Calculated properties

Calculations on the band of the C-C stretch of CH bonded to two C and Ru (one mode per cell) at the reacting site after the step O-H* + RuCp2 → O-Ru(C5H5)* + CpH on hydroxylated α-Al2O3(0001) surface with 15.3 bridging OH groups per nm² (supercell cross-section 1.4 nm²) with DFT (PBEsol) (remark: the product may have lower forms) yield a mean length of the stretching bonds of 1.440 Å.
Calculations on the band of the antisymmetric N-C stretch of CH3 bonded to N (mixed with the rock of CH3 bonded to N; one mode per cell) at the reacting site after the step O-Hf(C5H5)(NMe2)2* → O-HfH(C5H5)(NMe2)* + MeN=CH2 (earlier: HfCp(NMe2)3 binds at O-H and loses NMe2 as HNMe2) on hydroxylated α-cristobalite SiO2(101) (single silanols, 4.9 OH/nm²) (supercell cross-section 1.6 nm²) with r²SCAN+rVV10 (remark: the product may have lower forms) yield a mean length of the stretching bonds of 1.450 Å, a Cartesian force constant between the bond's two atoms (along the bond) of 20.3 eV/Å² and a share of the named motion in the band of 72 %.
Calculations on the band of the Ge-H stretch of GeH2 bonded to Ge and Si (2 modes per cell) at the reacting site after the step Ge2H6(g) → Ge2H5* + H* (at two bonded surface atoms (bare Si and bare Si)) on otherwise H-passivated (110) surface of Si (supercell cross-section 1.3 nm²) with r²SCAN+rVV10 (remark: the product may have lower forms) yield a mean length of the stretching bonds of 1.532 Å and a Cartesian force constant between the bond's two atoms (along the bond) of 15.5 eV/Å².
With DFT (PBEsol), we obtain for the band of the symmetric N-C stretch of CH3 bonded to N (one mode per cell) at the reacting site after the step N-Hf(NH2)(NMe2)2* + NH3 → N-Hf(NH2)2(NMe2)* + HNMe2 (earlier: Hf(NMe2)4 binds at N-H and loses NMe2 as HNMe2, then NH3 replaces the grafted group's NMe2 with NH2, releasing HNMe2) on (0001) surface of β-Si3N4 bearing 6.0 NH2 and 6.0 NH per square nanometer (supercell cross-section 1.5 nm²) (remark: another conformer than in r2SCAN+rVV10; the product may have lower forms) a mean length of the stretching bonds of 1.442 Å.
With rev-vdW-DF2, we obtain for the band of the antisymmetric C-H stretch of CH3 bonded to N (3 modes per cell) at the reacting site after the step SiMe3(NMe2) → SiMe3* + NMe2* on Mo(110) bearing 0.5 ML O at threefold hollow sites in a (2×1) arrangement (supercell cross-section 1.1 nm²) (remark: the product may have lower forms) a mean length of the stretching bonds of 1.105 Å.
With rev-vdW-DF2, we obtain for the band of the antisymmetric C-H stretch of CH3 bonded to Al (2 modes per cell) at the reacting site after the step SiMe3* → SiMe2* + Me* (earlier: SiMe3(NMe2) dissociates at its bond to NMe2) on Al(111) with no preadsorbed species (supercell cross-section 1.1 nm²) (remark: the product may have lower forms) a mean length of the stretching bonds of 1.105 Å.
Calculations on the band of the C-C stretch of CH bonded to two C and Ru (mixed with the bend of CH bonded to two C and Ru; the higher in wavenumber of 2 such; 2 modes per cell) at the reacting site after the step O-H* + RuCp2 → O-Ru(C5H5)* + CpH on hydroxylated (-111) surface of monoclinic HfO2 with 2.3 terminal OH/nm² and 2.3 bridging OH/nm² (supercell cross-section 1.3 nm²) with r²SCAN+rVV10 (remark: the product may have lower forms) yield a mean length of the stretching bonds of 1.433 Å, a Cartesian force constant between the bond's two atoms (along the bond) of 27.6 eV/Å² and a share of the named motion in the band of 73 %.
With DFT (PBEsol), we obtain for the band of the symmetric C-H stretch of CH3 bonded to Al (one mode per cell) at the reacting site after the step AlMe2(OiPr) → AlMe(OiPr)* + Me* on Ru(0001) with no preadsorbed species (supercell cross-section 1.0 nm²) (remark: the product may have lower forms) a mean length of the stretching bonds of 1.104 Å.
With rev-vdW-DF2, we obtain for the band of the symmetric C-H stretch of CH3 bonded to Ga (2 modes per cell) at the reacting site after the step GaMe3 → GaMe2* + Me* on bare Ir(111) (1.0 nm² cell) (remark: the product may have lower forms) a mean length of the stretching bonds of 1.101 Å.
With r²SCAN+rVV10, we obtain for the band of the Ga-O stretch of O bonded to Ga and Zn (mixed with the motion of the slab's own bonds; Zn-O stretch of O bonded to Ga and Zn; one mode per cell) at the reacting site after the step O-H* + O-ZnEt* → (O)2Zn* + C2H6 (earlier: ZnEt2 binds at O-H and loses Et as C2H6) on amorphous InGaZnO4 with 6.9 OH/nm² (supercell cross-section 1.2 nm²) (remark: one small patch, and a learned potential made the glass; the product may have lower forms) a mean length of the stretching bonds of 1.822 Å, a Cartesian force constant between the bond's two atoms (along the bond) of 16.2 eV/Å² and a share of the named motion in the band of 40 %.